K3H2F in P-3m1
functional: SevenNet-0 (machine-learned potential)
volume per atom: 21.8 Å3/atom

tetragonal ordered YSc0.5In0.5N2 in P4/mmm, +3% (001) biaxial strain
functional: r²SCAN
calculated band gap Eg: 0.00 eV

triclinic In2LuAlSe5S in P1
functional: MACE-MPA-0+D3(BJ) (machine-learned potential)
bulk modulus B: 63 GPa

monoclinic ordered AuInSe1.5S0.5 in Pm
functional: PET-MAD-S 1.6+D3(BJ) (machine-learned potential)
Voigt–Reuss–Hill shear modulus: 13.01 GPa
aggregate Young's modulus Y (VRH): 32.84 GPa
ν_VRH: 0.262

trigonal ordered Cs1.5Li0.5Mo0.5W0.5O4 in P3m1
functional: rSCAN
remark: doubtful
harmonic mean of the directional hole effective masses: 8.814 m0

rhombohedral Zr3N2 in R-3m, at p = 3 GPa
functional: HSE
remark: without LO-TO splitting
ω_max(Γ): 513 cm-1

monoclinic ScSbSe3 in P21/m
functional: LDA
remark: doubtful: it relaxed to a cell whose proportions differ from the given one's by over 8%
formation enthalpy: -0.96 eV per atom

monoclinic CaAgGaTe3 in Cm
functional: HSE
calculated band gap Eg: 1.02 eV

orthorhombic SrHfO3 in Cmcm
functional: r2SCAN+D3(BJ)-ATM
frequency of the lowest Γ-point optical mode (negative values denote imaginary frequencies): 58.53 cm-1
one-third of the trace of the high-frequency dielectric tensor: 4.045
n_avg (long-wavelength limit, mean over directions): 2.011

monoclinic CdSnO3 in P21/m, under uniaxial strain of -1.5% in the [010] direction
functional: MACE-MPA-0 (machine-learned potential)
volume per atom: 15.5 Å3/atom

monoclinic TiSn3S6Se2 in C2/m
functional: r²SCAN
harmonic mean of the directional hole effective masses: 0.984 m0

trigonal ordered Hf0.5Zr0.5SeTe in P-3m1, +1% (0001) biaxial strain
functional: rVV10
frequency of the lowest Γ-point optical mode (negative values denote imaginary frequencies): 21.92 cm-1